Computed values

Zn(C$_2$H$_7$ON$_4$)(PO$_4$) in P2$_1$/c, monoclinic by r2SCAN+rVV10 -> formation enthalpy -0.99 eV per atom